Relaxed structures from a DFT study of Ge on Al's site next to N on O's site in Al2O3 (R-3c)

They can include metastable forms and reference structures, such as a clean host or a free molecule. Learned potentials proposed many of the starting structures, and made any amorphous part.

A periodic cell (Al75GeNO113, charge +1, net moment 1 μB), relaxed in HSE06:
190
Lattice="4.7529 10.9763 -4.3267 7.1293 -9.6043 -4.3267 -11.8822 -1.372 -4.3267" pbc="T T T"
O -0.724 -1.48 -11.907
O 1.656 0.113 -11.915
O -0.92 1.371 -11.902
Al 0.002 0.001 -11.064
Al -0.002 -2.743 -10.579
Al -2.382 1.369 -10.573
Al 2.378 1.373 -10.58
O -1.645 -5.367 -9.731
O -3.831 -4.119 -9.738
O 0.922 -4.112 -9.735
O -1.652 -2.851 -9.739
O 3.104 -2.853 -9.738
O -4.039 -1.26 -9.733
O 0.726 -1.259 -9.744
O 5.48 -1.26 -9.735
O -1.459 0 -9.735
O 3.296 0.001 -9.738
O -4.039 1.254 -9.731
O 0.727 1.259 -9.742
O 5.48 1.26 -9.734
O -1.652 2.851 -9.733
O 3.104 2.854 -9.734
O -3.834 4.114 -9.731
O 0.922 4.113 -9.736
O -1.648 5.371 -9.734
Al -4.75 -5.49 -8.893
Al 0.003 -5.477 -8.883
Al -2.383 -1.372 -8.897
Al 2.374 -1.373 -8.907
Al 7.13 -1.371 -8.896
Al -4.757 2.745 -8.889
Al -0.002 2.742 -8.904
Al 4.753 2.743 -8.898
Al -2.372 6.851 -8.886
Al -4.753 -8.233 -8.405
Al -2.376 -4.117 -8.414
Al 2.375 -4.116 -8.413
Al -4.761 0.001 -8.401
Al -0.011 -0.004 -8.424
Al 4.756 -0.005 -8.419
Al 9.505 0.001 -8.413
Al -2.378 4.115 -8.412
Al 2.377 4.121 -8.417
Al -4.752 8.227 -8.407
O -0.92 -9.605 -7.575
O -3.102 -8.345 -7.575
O -5.48 -6.753 -7.571
O -0.725 -6.747 -7.566
O -3.296 -5.492 -7.575
O 1.456 -5.485 -7.566
O -5.478 -4.236 -7.572
O -0.73 -4.228 -7.57
O 4.022 -4.226 -7.571
O -3.101 -2.635 -7.574
O 1.642 -2.632 -7.575
O 6.399 -2.63 -7.574
O -5.664 -1.389 -7.562
O -0.925 -1.372 -7.574
O 3.826 -1.37 -7.571
O 8.583 -1.37 -7.573
O -3.109 -0.113 -7.571
O 1.639 -0.116 -7.585
O 6.397 -0.11 -7.565
O -5.483 1.49 -7.559
O -0.722 1.482 -7.565
O 4.028 1.482 -7.575
O 8.779 1.482 -7.568
O -3.297 2.743 -7.569
O 1.452 2.743 -7.576
O 6.205 2.737 -7.56
O -5.48 4.006 -7.568
O -0.727 4.006 -7.573
O 4.021 3.999 -7.563
O 8.776 4.001 -7.566
O -7.859 5.607 -7.573
O -3.104 5.602 -7.571
O 1.65 5.601 -7.572
O -5.674 6.862 -7.576
O -0.92 6.861 -7.569
O -3.103 8.127 -7.581
Al 2.377 1.362 -6.8
Al -7.129 -6.866 -6.727
Al -2.375 -6.86 -6.731
Al 2.376 -6.858 -6.724
Al -4.733 -2.765 -6.728
Al -0.009 -2.746 -6.733
Al 4.751 -2.747 -6.735
Al 9.507 -2.734 -6.73
Al -7.115 1.439 -6.68
Al -2.379 1.37 -6.732
Al 7.136 1.366 -6.728
Al -4.753 5.491 -6.729
Al 0.002 5.495 -6.732
Al 4.752 5.49 -6.731
Al -2.373 9.605 -6.732
Al -2.382 -1.376 -6.255
Al 2.363 -1.395 -6.268
Al 7.132 -1.377 -6.255
Al 4.764 2.746 -6.255
Al -0.014 2.765 -6.265
Al 2.376 6.871 -6.256
Al 2.377 -9.603 -6.245
Al -4.752 -5.495 -6.249
Al 0.001 -5.489 -6.244
Al 4.743 -5.485 -6.248
Al -7.059 -1.397 -6.226
Al -9.505 2.769 -6.232
Al -4.739 2.752 -6.245
Al -2.376 6.86 -6.248
Al 7.131 6.855 -6.248
O -8.751 -1.448 -5.465
O 3.102 -8.121 -5.401
O 0.92 -6.861 -5.401
O 5.671 -6.861 -5.408
O -1.647 -5.602 -5.406
O 3.102 -5.601 -5.404
O 7.856 -5.603 -5.416
O -8.773 -3.997 -5.408
O -4.019 -4.011 -5.41
O 0.727 -4.003 -5.406
O 5.48 -4.011 -5.407
O -6.193 -2.763 -5.4
O -1.455 -2.742 -5.408
O 3.296 -2.746 -5.41
O -4.025 -1.487 -5.407
O 0.723 -1.482 -5.411
O 5.485 -1.503 -5.415
O -6.394 0.117 -5.397
O -1.659 0.11 -5.412
O 3.096 0.11 -5.435
O -8.589 1.392 -5.403
O -3.829 1.375 -5.404
O 0.918 1.36 -5.406
O 5.636 1.367 -5.369
O -6.394 2.644 -5.397
O -1.645 2.632 -5.406
O 3.076 2.649 -5.422
O -4.023 4.232 -5.406
O 0.728 4.231 -5.411
O 5.472 4.227 -5.401
O -1.455 5.488 -5.407
O 3.3 5.504 -5.412
O 0.73 6.75 -5.408
O 5.483 6.753 -5.408
O 3.108 8.351 -5.413
O 0.921 9.605 -5.407
Al 4.748 -8.231 -4.56
Al -2.373 -4.117 -4.569
Al 2.374 -4.119 -4.566
Al 4.764 -0.064 -4.568
Al -9.5 0.008 -4.57
Al -4.744 0 -4.56
Al -0.045 -0.03 -4.572
Al -2.378 4.119 -4.565
Al 2.372 4.173 -4.572
Al 4.755 8.239 -4.57
Al 2.374 -6.862 -4.08
Al 0.003 -2.754 -4.087
Al 4.757 -2.772 -4.088
Al -4.747 -2.745 -4.081
Al -7.123 1.373 -4.063
Al -2.384 1.379 -4.085
Ge 2.344 1.391 -4.113
Al -0.013 5.494 -4.087
Al 4.758 5.502 -4.085
O 4.037 -1.277 -3.251
O 1.463 -0.002 -3.271
N 3.993 1.323 -3.276
O 1.608 2.864 -3.271
O 1.646 -5.378 -3.241
O -0.92 -4.116 -3.246
O 3.83 -4.123 -3.241
O -3.1 -2.854 -3.245
O 1.653 -2.852 -3.245
O -5.477 -1.26 -3.244
O -0.718 -1.258 -3.242
O -3.294 0.002 -3.243
O -5.476 1.262 -3.237
O -0.724 1.254 -3.248
O -3.105 2.858 -3.241
O -0.927 4.118 -3.244
O 3.815 4.141 -3.241
O 1.641 5.377 -3.243
Al -2.38 -1.371 -2.402
Al 2.401 -1.388 -2.396
Al -0.035 2.748 -2.387
Al -0.017 0.004 -1.906
O 0.937 -1.358 -1.092
O -1.654 -0.108 -1.08
O 0.733 1.485 -1.095

A periodic cell (Al75GeNO113), relaxed in HSE06:
190
Lattice="4.7529 10.9763 -4.3267 7.1293 -9.6043 -4.3267 -11.8822 -1.372 -4.3267" pbc="T T T"
O -0.729 -1.483 -11.9
O 1.644 0.112 -11.895
O -0.92 1.371 -11.9
Al -0.001 -0.001 -11.056
Al -0.001 -2.745 -10.577
Al -2.376 1.373 -10.574
Al 2.376 1.372 -10.577
O -1.648 -5.368 -9.731
O -3.832 -4.117 -9.736
O 0.921 -4.115 -9.735
O -1.648 -2.854 -9.735
O 3.103 -2.856 -9.736
O -4.015 -1.262 -9.741
O 0.726 -1.261 -9.738
O 5.48 -1.261 -9.735
O -1.453 0.001 -9.733
O 3.296 0.001 -9.735
O -4.017 1.263 -9.735
O 0.727 1.261 -9.734
O 5.48 1.261 -9.735
O -1.645 2.855 -9.734
O 3.103 2.856 -9.733
O -3.83 4.112 -9.734
O 0.922 4.117 -9.734
O -1.649 5.376 -9.735
Al -4.753 -5.488 -8.893
Al 0.003 -5.489 -8.892
Al -2.377 -1.373 -8.893
Al 2.375 -1.372 -8.9
Al 7.128 -1.37 -8.893
Al -4.748 2.741 -8.889
Al 0.001 2.745 -8.895
Al 4.754 2.745 -8.895
Al -2.375 6.866 -8.898
Al -4.751 -8.233 -8.406
Al -2.376 -4.115 -8.411
Al 2.376 -4.116 -8.414
Al -4.752 -0.001 -8.413
Al -0.004 -0.001 -8.416
Al 4.755 -0.002 -8.415
Al 9.504 -0.001 -8.412
Al -2.375 4.12 -8.412
Al 2.377 4.117 -8.414
Al -4.754 8.234 -8.406
O -0.923 -9.604 -7.57
O -3.107 -8.345 -7.568
O -5.48 -6.752 -7.572
O -0.724 -6.748 -7.569
O -3.295 -5.492 -7.574
O 1.457 -5.486 -7.571
O -5.477 -4.236 -7.572
O -0.728 -4.229 -7.57
O 4.025 -4.226 -7.572
O -3.099 -2.636 -7.569
O 1.644 -2.634 -7.574
O 6.399 -2.632 -7.571
O -5.639 -1.386 -7.577
O -0.921 -1.373 -7.572
O 3.828 -1.373 -7.576
O 8.584 -1.374 -7.574
O -3.099 -0.11 -7.572
O 1.641 -0.113 -7.579
O 6.404 -0.114 -7.578
O -5.457 1.495 -7.57
O -0.72 1.483 -7.561
O 4.027 1.484 -7.575
O 8.78 1.484 -7.572
O 1.453 2.742 -7.571
O 6.211 2.746 -7.576
O -3.287 2.751 -7.568
O -5.478 4.009 -7.572
O -0.725 4.007 -7.57
O 4.024 4.003 -7.569
O 8.78 4.004 -7.572
O -7.859 5.603 -7.573
O -3.102 5.601 -7.57
O 1.648 5.6 -7.572
O -5.676 6.861 -7.571
O -0.921 6.862 -7.573
O -3.105 8.119 -7.568
Al 2.378 1.365 -6.752
Al -7.128 -6.862 -6.729
Al -2.374 -6.861 -6.731
Al 2.375 -6.86 -6.729
Al -4.755 -2.746 -6.729
Al -0.006 -2.747 -6.731
Al 4.751 -2.74 -6.728
Al 9.504 -2.739 -6.729
Al -7.127 1.369 -6.749
Al -2.376 1.374 -6.73
Al 7.133 1.371 -6.731
Al -4.752 5.489 -6.731
Al -0.001 5.494 -6.732
Al 4.751 5.487 -6.73
Al -2.376 9.606 -6.732
Al -4.752 -5.488 -6.251
Al 0 -5.489 -6.25
Al -2.381 -1.374 -6.253
Al 2.368 -1.388 -6.262
Al -7.144 -1.345 -6.264
Al 4.767 2.74 -6.251
Al 0 2.754 -6.251
Al -2.378 6.862 -6.252
Al 2.374 6.867 -6.255
Al 2.375 -9.602 -6.249
Al 4.746 -5.483 -6.25
Al 7.127 -1.37 -6.247
Al -4.752 2.743 -6.249
Al -9.495 2.757 -6.232
Al 7.129 6.849 -6.248
O 3.105 -8.12 -5.406
O 0.92 -6.858 -5.407
O 5.671 -6.86 -5.407
O -1.649 -5.6 -5.408
O 3.102 -5.601 -5.408
O 7.856 -5.602 -5.413
O -8.783 -4.018 -5.4
O -4.026 -4.006 -5.409
O 0.726 -4.005 -5.407
O 5.48 -4.006 -5.408
O 3.293 -2.751 -5.416
O -6.211 -2.737 -5.41
O -1.456 -2.744 -5.407
O -8.791 -1.503 -5.39
O -4.02 -1.484 -5.402
O 0.724 -1.485 -5.409
O 5.478 -1.483 -5.41
O -6.389 0.118 -5.383
O -1.65 0.111 -5.41
O 3.098 0.102 -5.444
O -8.596 1.388 -5.39
O -3.825 1.375 -5.404
O 0.934 1.366 -5.388
O 5.699 1.369 -5.437
O -6.403 2.638 -5.413
O -1.642 2.633 -5.403
O 3.082 2.652 -5.432
O -4.025 4.228 -5.407
O 0.727 4.233 -5.408
O 5.478 4.226 -5.403
O -1.456 5.489 -5.408
O 3.298 5.499 -5.413
O 0.727 6.75 -5.409
O 5.48 6.747 -5.407
O 3.103 8.346 -5.41
O 0.921 9.605 -5.408
Al 4.748 -8.232 -4.562
Al -2.379 -4.116 -4.569
Al 2.376 -4.117 -4.566
Al -9.501 -0.001 -4.566
Al -4.751 0.001 -4.564
Al -0.021 -0.014 -4.57
Al -2.378 4.117 -4.567
Al 2.376 4.152 -4.573
Al 4.751 8.232 -4.567
Al 4.768 0.012 -4.548
Al 2.376 -6.86 -4.086
Al 0 -2.75 -4.086
Al 4.754 -2.751 -4.086
Al -4.757 -2.74 -4.09
Al -7.125 1.37 -4.094
Al -2.381 1.375 -4.085
Al -0.008 5.492 -4.085
Al 4.757 5.492 -4.083
Ge 2.437 1.367 -4.024
O 1.445 -0.021 -3.257
N 4.045 1.252 -3.26
O 1.618 2.862 -3.261
O 1.646 -5.38 -3.243
O -0.922 -4.117 -3.246
O 3.83 -4.127 -3.247
O -3.106 -2.856 -3.245
O 1.646 -2.861 -3.243
O -5.477 -1.261 -3.237
O -0.728 -1.261 -3.244
O 4.022 -1.307 -3.242
O -3.295 0.002 -3.243
O -5.478 1.264 -3.238
O -0.728 1.256 -3.243
O -3.104 2.858 -3.243
O -0.925 4.117 -3.244
O 3.815 4.137 -3.245
O 1.641 5.375 -3.243
Al -2.383 -1.373 -2.403
Al 2.397 -1.398 -2.387
Al -0.027 2.745 -2.389
Al -0.015 -0.005 -1.909
O 0.916 -1.375 -1.087
O -1.654 -0.11 -1.079
O 0.729 1.481 -1.09

A periodic cell (Al75GeNO113, charge -2), relaxed in HSE06:
190
Lattice="4.7529 10.9763 -4.3267 7.1293 -9.6043 -4.3267 -11.8822 -1.372 -4.3267" pbc="T T T"
O -0.732 -1.481 -11.892
O 1.647 0.116 -11.912
O -0.915 1.378 -11.91
Al 0.003 0.003 -11.06
Al 0.016 -2.737 -10.573
Al -2.368 1.376 -10.579
Al 2.376 1.371 -10.595
O 0.725 1.263 -9.76
O 3.102 2.857 -9.756
O -1.645 -5.362 -9.727
O -3.826 -4.094 -9.711
O 0.92 -4.118 -9.731
O 3.096 -2.852 -9.738
O -1.635 -2.846 -9.734
O -4 -1.257 -9.747
O 0.731 -1.259 -9.745
O 5.477 -1.253 -9.74
O -1.451 0 -9.747
O 3.297 0.002 -9.75
O -4 1.27 -9.733
O 5.481 1.265 -9.746
O -1.647 2.863 -9.745
O -3.83 4.109 -9.731
O 0.919 4.113 -9.741
O -1.653 5.378 -9.728
Al -4.76 -5.468 -8.875
Al 0.001 -5.492 -8.893
Al -2.367 -1.366 -8.89
Al 2.373 -1.361 -8.871
Al 7.12 -1.367 -8.889
Al -4.751 2.737 -8.89
Al 0.004 2.739 -8.897
Al 4.747 2.745 -8.9
Al -2.379 6.858 -8.886
Al -4.746 -8.216 -8.422
Al -2.368 -4.122 -8.411
Al 2.368 -4.105 -8.409
Al -4.75 -0.013 -8.405
Al 0.007 0.01 -8.412
Al 4.739 0.012 -8.401
Al 9.508 0.012 -8.415
Al -2.376 4.118 -8.413
Al 2.376 4.101 -8.406
Al -4.765 8.232 -8.412
O -0.923 -9.609 -7.584
O -3.099 -8.346 -7.584
O -5.487 -6.752 -7.551
O -0.726 -6.754 -7.58
O -3.292 -5.48 -7.556
O 1.455 -5.49 -7.575
O -5.478 -4.247 -7.559
O -0.72 -4.231 -7.573
O 4.003 -4.218 -7.566
O -3.074 -2.643 -7.564
O 1.645 -2.637 -7.572
O 6.4 -2.623 -7.572
O -5.565 -1.448 -7.588
O -0.919 -1.369 -7.578
O 3.841 -1.388 -7.6
O 8.581 -1.33 -7.563
O -3.098 -0.115 -7.573
O 1.643 -0.116 -7.61
O 6.398 -0.104 -7.574
O -5.441 1.501 -7.563
O -0.769 1.495 -7.626
O 4.036 1.51 -7.608
O 8.783 1.495 -7.577
O 1.437 2.741 -7.598
O 6.223 2.747 -7.582
O -3.29 2.756 -7.568
O -5.482 4.009 -7.571
O -0.738 4.016 -7.579
O 4.051 4.034 -7.628
O 8.783 4.007 -7.577
O -7.837 5.612 -7.563
O -3.109 5.6 -7.57
O 1.647 5.595 -7.576
O -5.667 6.858 -7.556
O -0.93 6.858 -7.571
O -3.109 8.122 -7.577
O -7.51 -0.15 -7.536
Al -7.129 -6.864 -6.727
Al -2.376 -6.863 -6.732
Al 2.375 -6.858 -6.731
Al -4.715 -2.775 -6.727
Al 0.007 -2.744 -6.727
Al 4.747 -2.734 -6.728
Al 9.52 -2.686 -6.727
Al -7.107 1.39 -6.726
Al -2.375 1.371 -6.735
Al 7.137 1.38 -6.726
Al -4.753 5.487 -6.725
Al -0.007 5.494 -6.721
Al 4.744 5.482 -6.733
Al -2.378 9.606 -6.727
Al 2.377 1.363 -6.642
Al -0.002 -5.492 -6.25
Al 4.743 -5.474 -6.251
Al -7.068 -1.385 -6.256
Al -4.741 2.747 -6.251
Al 4.75 2.742 -6.268
Al -9.553 2.797 -6.263
Al -0.013 2.755 -6.268
Al 7.122 6.832 -6.25
Al 2.369 -9.596 -6.248
Al -4.756 -5.501 -6.244
Al -2.371 -1.379 -6.247
Al 7.137 -1.368 -6.248
Al 2.385 -1.335 -6.205
Al -2.384 6.866 -6.242
Al 2.37 6.855 -6.24
O 0.786 1.341 -5.532
O 3.11 2.777 -5.546
O 3.11 -8.12 -5.408
O 0.927 -6.865 -5.423
O 5.667 -6.854 -5.413
O -1.652 -5.603 -5.418
O 3.101 -5.604 -5.407
O -8.784 -4.029 -5.397
O -4.024 -4.018 -5.404
O 0.724 -4.023 -5.406
O 5.477 -4.005 -5.398
O -6.191 -2.756 -5.391
O -1.469 -2.766 -5.418
O 3.298 -2.767 -5.404
O -8.774 -1.492 -5.433
O -4.01 -1.495 -5.391
O 0.688 -1.52 -5.425
O 5.508 -1.51 -5.407
O -6.37 0.107 -5.356
O -1.671 0.108 -5.413
N 3.129 0.125 -5.392
O -8.584 1.377 -5.437
O -3.831 1.374 -5.405
O 5.731 1.389 -5.426
O -6.391 2.635 -5.407
O -1.667 2.646 -5.414
O -4.029 4.233 -5.406
O 5.492 4.228 -5.415
O 0.701 4.265 -5.435
O -1.472 5.504 -5.406
O 3.3 5.502 -5.408
O 5.48 6.74 -5.403
O 0.712 6.771 -5.423
O 3.089 8.338 -5.391
O 0.913 9.612 -5.408
O 7.838 -5.565 -5.333
Al 4.76 -8.227 -4.569
Al -2.376 -4.128 -4.561
Al 2.369 -4.123 -4.564
Al -9.506 0.001 -4.612
Al -4.737 -0.003 -4.554
Al -0.001 -0.002 -4.595
Al 4.785 -0.002 -4.609
Al -2.38 4.131 -4.562
Al 2.356 4.093 -4.572
Al 4.744 8.216 -4.552
Al 2.378 -6.866 -4.089
Al -4.758 -2.749 -4.082
Al -0.014 -2.736 -4.08
Al 4.747 -2.745 -4.083
Al -7.124 1.36 -4.092
Al -2.371 1.376 -4.092
Al 0.022 5.49 -4.068
Al 4.741 5.478 -4.092
Ge 2.461 1.226 -3.925
O -0.833 -1.306 -3.256
O -0.729 1.254 -3.252
O 1.669 5.546 -3.266
O 1.651 -5.399 -3.241
O -0.927 -4.118 -3.244
O 3.834 -4.13 -3.239
O -3.125 -2.873 -3.237
O 1.643 -2.916 -3.235
O -5.476 -1.266 -3.233
O 4.051 -1.297 -3.2
O 1.289 -0.308 -3.223
O -3.308 0.008 -3.239
O -5.48 1.266 -3.234
O -3.114 2.854 -3.246
O 1.449 3.25 -3.21
O 3.834 4.119 -3.246
O -0.98 4.151 -3.237
Al -2.413 -1.386 -2.402
Al 2.387 -1.442 -2.389
Al -0.026 2.766 -2.416
Al -0.014 -0.048 -1.936
O -1.656 -0.114 -1.078
O 0.727 1.482 -1.115
O 0.908 -1.404 -1.031

A periodic cell (Al75GeNO113, charge +1, net moment 1 μB), relaxed in DD-r2SCAN (32.2% exact exchange):
190
Lattice="4.7188 10.8976 -4.2966 7.0782 -9.5354 -4.2966 -11.797 -1.3622 -4.2966" pbc="T T T"
O -0.72 -1.469 -11.824
O 1.643 0.111 -11.831
O -0.913 1.361 -11.818
Al 0.002 0 -10.986
Al -0.002 -2.723 -10.506
Al -2.365 1.359 -10.5
Al 2.36 1.362 -10.507
O -1.633 -5.329 -9.663
O -3.804 -4.09 -9.67
O 0.914 -4.083 -9.667
O -1.639 -2.83 -9.671
O 3.083 -2.833 -9.67
O -4.01 -1.253 -9.664
O 0.721 -1.251 -9.676
O 5.441 -1.252 -9.667
O -1.45 0 -9.667
O 3.272 0 -9.67
O -4.01 1.246 -9.663
O 0.722 1.25 -9.673
O 5.441 1.251 -9.666
O -1.64 2.829 -9.665
O 3.082 2.832 -9.666
O -3.807 4.084 -9.663
O 0.915 4.083 -9.668
O -1.636 5.333 -9.666
Al -4.716 -5.452 -8.83
Al 0.003 -5.438 -8.82
Al -2.366 -1.362 -8.834
Al 2.356 -1.363 -8.844
Al 7.079 -1.362 -8.833
Al -4.723 2.724 -8.826
Al -0.002 2.722 -8.841
Al 4.719 2.723 -8.835
Al -2.355 6.801 -8.823
Al -2.359 -4.088 -8.356
Al 2.359 -4.087 -8.355
Al -0.011 -0.005 -8.366
Al 4.722 -0.006 -8.361
Al 9.437 0 -8.354
Al -2.361 4.085 -8.354
Al 2.359 4.092 -8.359
Al -4.716 8.169 -8.351
Al -4.719 -8.175 -8.347
Al -4.727 0.001 -8.343
O -0.913 -9.536 -7.521
O -3.081 -8.285 -7.521
O -5.442 -6.706 -7.518
O -0.72 -6.7 -7.513
O -3.272 -5.453 -7.522
O 1.446 -5.446 -7.513
O -5.439 -4.205 -7.519
O -0.725 -4.197 -7.517
O 3.993 -4.196 -7.518
O -3.079 -2.618 -7.521
O 1.631 -2.614 -7.521
O 6.353 -2.613 -7.521
O -5.624 -1.379 -7.509
O -0.918 -1.362 -7.521
O 3.799 -1.361 -7.517
O 8.522 -1.361 -7.52
O -3.087 -0.111 -7.518
O 1.627 -0.115 -7.531
O 6.351 -0.109 -7.513
O -5.445 1.478 -7.506
O -0.718 1.471 -7.512
O 3.998 1.47 -7.522
O 8.715 1.47 -7.514
O -3.272 2.723 -7.516
O 1.442 2.723 -7.523
O 6.161 2.717 -7.507
O -5.442 3.978 -7.515
O -0.722 3.978 -7.52
O 3.991 3.97 -7.51
O 8.712 3.972 -7.513
O -7.803 5.566 -7.52
O -3.082 5.56 -7.519
O 1.638 5.56 -7.519
O -5.632 6.813 -7.524
O -0.913 6.811 -7.516
O -3.081 8.069 -7.527
Al 2.359 1.353 -6.754
Al -7.078 -6.817 -6.679
Al -2.359 -6.811 -6.683
Al 2.359 -6.809 -6.676
Al -4.7 -2.745 -6.68
Al -0.009 -2.727 -6.685
Al 4.717 -2.728 -6.687
Al 9.439 -2.716 -6.682
Al -2.362 1.359 -6.684
Al 7.083 1.356 -6.679
Al -4.719 5.452 -6.682
Al 0.002 5.455 -6.684
Al 4.718 5.451 -6.683
Al -2.356 9.535 -6.683
Al -7.063 1.43 -6.63
Al 2.36 -9.534 -6.201
Al -4.718 -5.456 -6.206
Al 0.001 -5.449 -6.201
Al 4.709 -5.447 -6.205
Al -7.009 -1.387 -6.182
Al -2.365 -1.366 -6.212
Al 2.346 -1.385 -6.225
Al 7.082 -1.368 -6.212
Al -9.437 2.748 -6.19
Al -4.705 2.732 -6.202
Al -0.014 2.744 -6.222
Al 4.729 2.725 -6.212
Al -2.358 6.81 -6.205
Al 2.359 6.821 -6.213
Al 7.08 6.806 -6.204
O 3.08 -8.063 -5.363
O 0.913 -6.812 -5.363
O 5.629 -6.813 -5.37
O -1.635 -5.561 -5.368
O 3.08 -5.56 -5.366
O 7.8 -5.563 -5.378
O -8.709 -3.969 -5.37
O -3.99 -3.983 -5.372
O 0.722 -3.975 -5.368
O 5.441 -3.984 -5.369
O -6.149 -2.743 -5.362
O -1.446 -2.722 -5.369
O 3.271 -2.727 -5.371
O -3.996 -1.476 -5.369
O 0.719 -1.471 -5.373
O 5.446 -1.492 -5.377
O -8.689 -1.439 -5.423
O -6.349 0.115 -5.359
O -1.647 0.108 -5.375
O 3.072 0.11 -5.395
O -8.528 1.382 -5.363
O -3.803 1.365 -5.366
O 0.911 1.351 -5.367
O -6.347 2.626 -5.358
O -1.633 2.614 -5.368
O 3.053 2.627 -5.381
O -3.993 4.201 -5.368
O 0.723 4.199 -5.373
O 5.433 4.195 -5.363
O -1.445 5.449 -5.37
O 3.275 5.464 -5.374
O 0.725 6.701 -5.37
O 5.444 6.705 -5.37
O 3.086 8.29 -5.375
O 0.914 9.536 -5.369
O 5.595 1.356 -5.333
Al 4.713 -8.172 -4.527
Al -2.356 -4.088 -4.536
Al 2.357 -4.09 -4.533
Al 4.73 -0.066 -4.537
Al -9.431 0.007 -4.536
Al -4.71 0 -4.527
Al -0.046 -0.03 -4.539
Al -2.361 4.089 -4.532
Al 2.355 4.142 -4.538
Al 4.721 8.18 -4.538
Al 2.357 -6.814 -4.052
Al 4.723 -2.753 -4.06
Al -4.713 -2.726 -4.053
Al 0.003 -2.734 -4.059
Al -2.367 1.369 -4.057
Ge 2.323 1.381 -4.09
Al -0.012 5.453 -4.059
Al 4.724 5.462 -4.057
Al -7.072 1.363 -4.034
N 3.958 1.315 -3.251
O 1.634 -5.34 -3.218
O -0.912 -4.086 -3.223
O 3.803 -4.094 -3.218
O -3.078 -2.833 -3.222
O 1.64 -2.831 -3.222
O -5.438 -1.252 -3.221
O 4.007 -1.268 -3.229
O -0.713 -1.249 -3.22
O -3.269 0.001 -3.22
O 1.456 0.002 -3.249
O -0.719 1.246 -3.226
O -5.437 1.253 -3.214
O -3.083 2.836 -3.218
O 1.598 2.838 -3.249
O -0.919 4.088 -3.221
O 3.789 4.11 -3.218
O 1.629 5.338 -3.22
Al -2.363 -1.361 -2.384
Al 2.383 -1.377 -2.379
Al -0.034 2.728 -2.37
Al -0.017 0.004 -1.894
O 0.929 -1.349 -1.085
O -1.641 -0.107 -1.072
O 0.729 1.473 -1.087
